Calculated properties

alpha-Sr₂VO₄ (#139) by optB86b-vdW → DOS within ~0.2 eV of EF 0.326 states/eV per atom, spin polarization ratio near the Fermi energy 82.72 %, largest local spin magnetic moment μ_spin 0.745 μB
B2 MgLa (#221) by BLYP → DOS within ~0.2 eV of EF 1.046 states/eV per atom, mean magnitude of the group velocity on the Fermi surface 3.495 10⁵ m/s, GH 17.97 GPa, aggregate Young's modulus Y (VRH) 44.95 GPa, elastic stiffness constant C12 24.16 GPa, elastic stiffness constant C44 28.92 GPa
AgSiBi2Te4 (P2/m), at 2 GPa by optB88-vdW → DOS within ~0.2 eV of EF 0.441 states/eV per atom
VGe₂ (#139) by OFR2 → DOS within ~0.2 eV of EF 0.425 states/eV per atom, mean magnitude of the group velocity on the Fermi surface 4.933 10⁵ m/s
MoWAl₆ (#12) by vdW-DF-C09 → DOS within ~0.2 eV of EF 0.648 states/eV per atom, spin polarization ratio near the Fermi energy -1.73 %, largest local spin magnetic moment μ_spin 0.209 μB
MnIrCoAl (#129), uniaxial [001] strain of +0.8% by DFT (PBEsol) → DOS within ~0.2 eV of EF 0.652 states/eV per atom, spin polarization ratio near the Fermi energy 85.21 %, largest local spin magnetic moment μ_spin 3.000 μB, M_orb for the most magnetic atomic species 0.048 μB, elastic strain energy 0.365 meV per atom, stress along the uniaxial loading direction (positive for tension) 1.348 GPa
Zr₈Cr (#139) by HISS → DOS within ~0.2 eV of EF 1.176 states/eV per atom
CsLiLaRuO₆ (#216) by DFT (PBEsol) → DOS within ~0.2 eV of EF 0.499 states/eV per atom
Ti₅Mo (#191) by DFT-LDA → DOS within ~0.2 eV of EF 1.192 states/eV per atom
AuBiF₆ (#225) by DFT (PBEsol) → DOS within ~0.2 eV of EF 0.435 states/eV per atom
TaCoIrNi (#47) by OFR2 → DOS within ~0.2 eV of EF 0.461 states/eV per atom, mean magnitude of the group velocity on the Fermi surface 3.307 10⁵ m/s, spin polarization ratio near the Fermi energy -57.33 %, largest local spin magnetic moment μ_spin 0.672 μB
LaVGeN (#129) by DFT (PBEsol) → DOS within ~0.2 eV of EF 0.431 states/eV per atom